[r2SCAN+rVV10] α-cristobalite SiO2(101) with 4.9 Q³ silanols/nm², O atom (in C2H6InO3; bonded to H and O; accepting 2 H bonds from O, donating an H bond to O) of the adsorbed product of the step O-InMe2* + O3 → O-InMe(CH2-OOOH)* (earlier: InMe3 binds at O-H and loses Me as CH4), coverage 0.61 per nm² (remark: the product may have lower forms): O-H bond distance = 1.02 Å, O-O bond distance = 1.45 Å, minimum H···A hydrogen-bond distance with this atom as acceptor A and O as donor = 1.83 Å, d(H···O) of the donated H-bond = 1.55 Å, height relative to the topmost heavy atom of the surface before adsorption = 1.0 Å
[r2SCAN ΔSCF on r2SCAN+rVV10 geometries] pristine α-Al2O3(0001), surface Al atom (bonded to H and 3 O; 0.6 Å above the adsorbate-free surface's top heavy atom) beside reacted SiH3(NEt2) (split into C4H12NSi (on Al and O) and H (on Al)), coverage 0.73 per nm² (remark: its lab check passed, but had no case like this; other products may be lower): EB(Al 2p3/2) − EB(substrate Al 2p3/2) = -0.52 eV, initial-state contribution to the substrate-referenced aluminum 2p3/2 binding-energy shift = -0.79 eV, final-state (screening) contribution to the Al 2p3/2 binding energy shift from the substrate line = 0.27 eV
[B2GP-PLYP-D3(BJ)//ωB97X-D3(BJ)] gas-phase ion-pair formation e⁻ + GeMe3F → GeMe2F⁺ + CH3⁻ + e⁻ (remark: not checked against measurements): thermodynamic energy threshold E_thr at 0 K = 10.48 eV
[ωB97M-V//ωB97X-D3(BJ)] gas-phase dissociation Ru(C2Me2)(CO)4 → Ru(C2Me2)(CO)3 + CO, C2Me2: 2-butyne (remark: not checked against measurements): bond strength (BDE, 0 K) = 0.87 eV
[RPBE] Σ15 (5-12)[11-2] symmetric tilt grain boundary in fcc Au (remark: the same calculation in r2SCAN missed its lab check): grain boundary energy = 0.336 J/m2
[ωB97M-V//ωB97X-D3(BJ)] gas-phase dissociation Si(iBu)F2⁻ → Si(iBu)F⁻ + F (remark: not checked against measurements): dissociation energy D_0 = 6.46 eV
[B3LYP-D4/C-PCM with 12 explicit outer waters] aqueous [NbO(C6H5O2)(OH)2(H2O)], octahedral, singlet, ligand bound by 1 phenolic O and 1 phenolic OH, protonated at coordinated phenolic O; ligand, in any protonation state: catecholate: mean bond length from Nb to the ligand's phenolic O = 2.035 Å, mean bond length from Nb to the ligand's phenolic OH = 2.388 Å, mean Nb=O distance = 1.757 Å, mean bond length ⟨Nb–OH⟩ = 1.938 Å, mean Nb–O(aqua) distance = 2.250 Å, number of hydrogen bonds donated to outer-sphere water molecules = 5
[RPBE//rev-vdW-DF2] AlH2(N(CH3)3) adsorbed at the Al/Ni-terminated (110) face of NiAl (remark: the same calculation in rev-vdW-DF2 missed its lab check): formation energy taking Al(s), CH4(g), NH3(g) and H2(g) as the reference states = 2.38 eV
[r2SCAN+rVV10//rev-vdW-DF2] surface dissociation step CC(O)CCO(ad) → 2 CCO(ad) on molybdenum(321) (remark: the same calculation in rev-vdW-DF2 missed its lab check): activation energy from the adsorbed reactant = 1.15 eV
[r2SCAN-D4//ωB97X-D3(BJ)] gas-phase reaction e + TiF4(PH3) → PH3⁺ + TiF4 + 2e (remark: not checked against measurements): thermodynamic energy threshold E_thr at 0 K = 9.89 eV
[DD-RSH-CAM] 3C-silicon carbide (F-43m), interstitial P (remark: a lower state may be missing; a charge may not be stable; the guest may have taken a host atom's site; this method missed its lab check): (+3/+2) CTL above the VBM = 1.17 eV, (+3/+2) CTL below the CBM = 1.28 eV
[transition-state theory on r2SCAN+rVV10] a-TiO2 with an OH site density of 4.1 sites/nm², reaction C2H5O* + H2 → EtOH + H* at a full inhibitor layer of ethanol (bound by EtOH + OH* → C2H5O* + H2O; 4.1 per nm²), 1.46 nm² cell, gas at 10 Pa (remark: this method missed its lab check on layers' densities and losses; one patch of a glass that a learned potential made; the loss may only thin the layer): log10 of the site-normalised net rate (s⁻¹) at 150 °C, parallel reactions not considered = -13.3, log10 of the site-normalised net rate (s⁻¹) at 250 °C, parallel reactions not considered = -10.2, log10 of the site-normalised net rate (s⁻¹) at 350 °C, parallel reactions not considered = -8.2, log10 of the site-normalised net rate (s⁻¹) at 450 °C, parallel reactions not considered = -6.8